DFT results

1. β-Si3N4(10-10) with surface densities of 4.5 NH2/nm² and 4.5 NH/nm², etch step (*N)2SiF2 + HF(g) + NH3(g) → (*N)SiF3 + *NH + NH3(g) (HF breaking the Si-N back bond, with NH3 as the proton's relay; once the site has reacted with 1 HF), in-plane supercell area: 1.32 nm2: r²SCAN+rVV10 (remark: a proton is already shared or passed in the adsorbed state) zero-point correction to the co-adsorption energy of both molecules before reaction 0.17 eV
2. SiO2 on the polar planes of GaN, Ga atom (bonded to 2 N at 2.18 to 2.21 Å with an angle of 94°; 2.6 Å from the defect's centre; 0.2 Å into the GaN from the interface at the Ga face (0001) of GaN) at an N vacancy with added O (charge -1; 1.4 Å into the GaN from the interface at the Ga face (0001) of GaN) in a stack: PBEsol ΔSCF on HSE06 geometries (remark: atoms' shifts narrowly missed their lab check; one small model of the interface) core-level Ga 2p binding-energy shift (relative to the mean line inside the GaN without the defect) -1.12 eV, initial-state part of the Ga 2p shift (relative to the mean line inside the GaN without the defect) -1.30 eV, final-state (screening) part of the Ga 2p shift (relative to the mean line inside the GaN without the defect) 0.18 eV
3. HfS2 (P-3m1), 1T polytype, in shear on (0001) along [2-1-10], other stresses relaxed: r²SCAN+rVV10 (remark: the indices depend on the axes' setting, which may be turned 180° about c from the usual one) true shear stress (at 1.4% shear strain) 0.14 GPa, true shear stress (at 3.5% shear strain) 0.33 GPa, true shear stress (at 5.2% shear strain) 0.44 GPa, true shear stress (at 6.1% shear strain) 0.48 GPa, true shear stress (at 7% shear strain) 0.50 GPa, true shear stress (at 8.4% shear strain) 0.52 GPa
4. hexagonal MoTe2, point defect Pt(i), growth conditions chosen to minimise the dopant's formation energy, Pt chemical potential -0.57 eV referenced to the element: r²SCAN+rVV10 with HSE06 band edges (remark: a lower state may be missing; not checked against measurements) formation energy with Fermi level at valence band top (charge 0) 1.70 eV, formation energy with Fermi level at valence band top (charge -2) 4.76 eV, formation energy with Fermi level in mid gap 1.70 eV
5. OH-terminated α-cristobalite SiO2(101) with 4.9 single Si-OH groups per nm², band of the Si-O stretch of OH bonded to Si (mixed with the motion of the slab's own bonds; bend of OH bonded to Si; the higher in wavenumber of 2 such; 7 modes per cell) at the reacting site before the step Zr-O-H* + HfCl4 → Zr-O-HfCl3* + HCl (earlier: ZrCl4 binds at O-H and loses Cl as HCl, then H2O replaces the grafted group's Cl with OH, releasing HCl (three times)), slab model with a cell area of 1.6 nm²: r²SCAN+rVV10 (remark: not checked against measurements) infrared intensity (per cell, field normal to the surface) 400 km/mol
6. gas-phase ligand exchange Rh(C2H4)2(acac) + Si2H6 → RhH(C2H4)2 + CH3C(O)CHC(CH3)OSiH2SiH3, acac: acetylacetonate: ωB97X-D3(BJ) reaction entropy at 298 K and 1 bar 44.7 J/(mol K), zero-point contribution to the reaction enthalpy -3.2 kJ/mol
7. β-Ga2O3 (C2/m), Al on Ga's site next to Ti on Ga's site, charge 0, spin 1/2, on the Ga site with 6 O at a mean 2.00 Å and the Ga site with 6 O at a mean 2.00 Å, about C1 symmetry, nucleus: Ga with 4 O at 1.83 to 1.87 Å, 3.29 Å from the atom with the most spin: PBEsol on HSE06 geometries (remark: rough, as it's sensitive to the k-mesh; the isotropic part lacks core polarization) isotropic ⁶⁹Ga hyperfine coupling a 22.4 MHz, axial ⁶⁹Ga hyperfine coupling b (A∥ = a + 2b) 1.21 MHz
8. low-density non-crystalline InGaZnO4 (mass density 5.53 g/cm³), O atom (bonded to 3 In and 1 Ga; 3.10 Å from the defect) at an O vacancy with one H 2.5 Å away (charge -1; as H on metal; the missing O was bonded to 4 In; the metals nearest to the vacant site are In at 1.9 Å, In at 2.0 Å, In at 2.5 Å, In at 2.7 Å and Ga at 3.6 Å): HSE06 on r²SCAN geometries (remark: such values missed their lab check; a learned potential made the glass; metals trap two of the electrons, and in HSE06 such forms are almost never as stable as charge +1; includes a lasting rearrangement of the glass; the sign means little, as η is near 1) quadrupole coupling C_Q of ¹⁷O -2.19 MHz